{"compound": "orthorhombic SnGa2MgN4", "space_group": "#31", "system": "temperature: 300, grain: 20", "method": "HSE06", "maximum directional lattice thermal conductivity κ_lat at room temperature (BTE with HSE06 force constants) [W/m-K]": 67.06, "HSE06-BTE average κ_lat at room temperature with no isotope scattering [W/m-K]": 67.64, "HSE06-BTE ratio of four-phonon to total scattering for heat-conducting modes at room temperature [%]": 2.4, "mean free path above which phonons carry half of the heat at room temperature (Boltzmann transport, HSE06) [nm]": 446.2, "a-axis lattice thermal conductivity at room temperature (BTE, HSE06) [W/m-K]": 59.73, "κ_ph,b (300 K, HSE06 BTE) [W/m-K]": 59.86}
{"compound": "HoGaO3", "space_group": "Pnma", "system": "(120) surface", "method": "r²SCAN+rVV10", "surface energy σ [J/m2]": 1.87}
{"compound": "monoclinic CuAgSe2", "space_group": "#14", "method": "r²SCAN+rVV10", "net spin moment [μB per atom]": 0.00}
{"compound": "wurtzite GaAs", "space_group": "#186", "method": "r²SCAN", "ρ_calc [g/cm^3]": 5.28, "ΔE vs. competing phases [meV per atom]": 11, "cohesion energy [eV/atom]": 3.30, "expt.": "GaAs (F-43m): cohesive energy = 146 kcal/mol; GaAs (zincblende, F-43m): density = 5.32 g/cm³ (300 K)"}
{"compound": "triclinic Mo3Fe2NaO12", "space_group": "#2", "method": "r²SCAN+U, with HSE06's ε∞", "highest Γ-point phonon frequency including LO–TO splitting [cm-1]": 997, "largest principal refractive index": 1.99}
{"compound": "orthorhombic Li2NiMnP2O8", "space_group": "#26", "method": "r²SCAN+U", "ρ_calc [g/cm^3]": 3.66, "ΔE vs. competing phases [meV per atom]": 5}
{"compound": "monoclinic NbMnLaCaO6", "space_group": "#4", "system": "temperature: 300", "method": "r²SCAN+U", "remark": "without scattering by spins", "lattice thermal conductivity along the most conductive direction at room temperature (BTE, r2SCAN+U) [W/m-K]": 2.66, "r2SCAN+U BTE mean phonon thermal conductivity at room temperature neglecting phonon-isotope scattering [W/m-K]": 2.48, "κ_ph,a (300 K, r2SCAN+U BTE) [W/m-K]": 2.64, "b-axis κ_L at room temperature from the phonon BTE with r2SCAN+U [W/m-K]": 2.41, "κ_ph ∥ c (300 K, BTE, r2SCAN with Hubbard U) [W/m-K]": 2.38}
{"compound": "monoclinic InZnAgTe3(010) slab", "space_group": "#9", "method": "r²SCAN+rVV10", "E_vac − E_VBM [eV]": 5.13}
{"compound": "orthorhombic AlAgTe2", "space_group": "#72", "method": "a fit to the RPA's screening (on r²SCAN's bands)", "range-separation parameter μ [Å⁻¹]": 1.19}
{"compound": "tetragonal LuOBr", "space_group": "#129", "method": "r²SCAN+rVV10", "vdW-corrected r2SCAN phonon thermal conductivity κ_ph in the direction of best heat conduction at room temperature [W/m-K]": 7.78}
{"compound": "cubic SnW3", "space_group": "#223", "method": "r²SCAN", "B_0 [GPa]": 260}
{"compound": "B2 AlPt", "system": "start: PBEsol", "method": "G0W0 from PBEsol", "excited-electron lifetime at 2 eV from one-shot GW on top of PBEsol [fs]": 11.4, "hot-electron inelastic scattering length at 2 eV by G0W0 starting from PBEsol [nm]": 9.8, "hole lifetime at 2 eV (G0W0 on PBEsol) [fs]": 5.8, "PBEsol+G₀W₀ inelastic mean free path (IMFP) of 2 eV holes [nm]": 5.1, "hot-electron inelastic scattering length at 5 eV by G0W0 starting from PBEsol [nm]": 3.7}
{"compound": "monoclinic Be2ZnTe3", "space_group": "#9", "method": "Boltzmann equation in r²SCAN", "r2SCAN coherence fraction κ_C/(κ_P + κ_C) at room temperature [%]": 0.58, "ratio of maximum to minimum directional lattice thermal conductivity at room temperature from the Boltzmann transport equation with the r2SCAN functional": 1.16, "minimum principal component of κ_ph(300 K) from the BTE at the r²SCAN level [W/m-K]": 16.06, "mode-averaged phonon linewidth normalized by frequency at room temperature with the r2SCAN meta-GGA [%]": 0.5, "κ_l,avg (300 K, phonon BTE, r2SCAN) [W/m-K]": 17.47}
{"compound": "Al3Ge", "space_group": "Pm-3m", "method": "linear response in r²SCAN", "r2SCAN electron-phonon coupling constant λ including any spin-orbit correction": 0.98}
{"compound": "cubic PtLaBr", "space_group": "#198", "method": "r²SCAN", "B_0 [GPa]": 42}
{"compound": "orthorhombic PtCa2O4", "space_group": "#55", "method": "HSE06", "computed band gap [eV]": 2.87}